Within LDA, the (0001) surface of Ni2ZnAl2 [P-3m1] (9.7 Å film) is found to have a work function of 4.32 eV. BaMgAg(100) [P4/nmm] (9.4 Å thick film) was studied in HSE12s (remark: doubtful: it includes the strain energy of another functional's geometry), where its surface energy equals 0.48 J/m². Within PBEsol, neutral Ir_Cr in CrIr2Rh [P4/mmm] (vs. pure elements, 32 atoms/cell) is found to have a defect formation energy of 1.05 eV. AlFe9Si6 [Amm2] (close pair) was studied in PBEsol, where its density of states within about 0.4 eV of the Fermi level equals 0.806 states/eV per atom, its spin polarisation near the Fermi level equals -28.24 % and its largest spin moment on one atom equals 1.731 μB. Within PBEsol, a (11-20) thin film of Au2InSn (thickness ≈ 8 Å, indices referred to the ordered cell, Al substituted for the outermost In) is found to have a mean distance to the nearest neighbour of 2.653 Å, a height between the outermost atoms of 5.625 Å and a distance from a replaced site to the nearest atom of the rest of the film of 2.545 Å. Zr4CN2O [Cmmm] was studied in HSE06, where its energy of formation equals -1.89 eV per atom. La2AgAuSi2 [C2/m] was studied in r²SCAN, where its energy of formation equals -0.78 eV per atom. Na_Si in Mn5Si3-type Y5Si3 (16.7% Na-doped) was studied in r²SCAN, where its lattice constant a equals 8.578 Å, its lattice constant c equals 6.388 Å, its mean distance from the doped site to its 11 nearest neighbours equals 3.317 Å and its change in volume per atom equals 3.558 %. Within optPBE-vdW, AuZnGe(110) [F-43m] (4.3 Å thick film) (remark: doubtful: it includes the strain energy of another functional's geometry) is found to have a surface energy of 0.79 J/m². Ba8SrCa3N4Bi4 [I4/mmm] was studied in SevenNet-0 (machine-learned potential), where its transverse speed of sound in a polycrystal equals 1.887 km/s and its elastic Debye temperature equals 196.5 K. Within PBEsol, Ba2H3I(11-20) [P-3m1] (4.4 Å thick film) is found to have an ionization potential of 4.40 eV. RuAl2(001) [I4/mmm] (4.2 Å thick film) was studied in HSE06, where its work function equals 3.58 eV.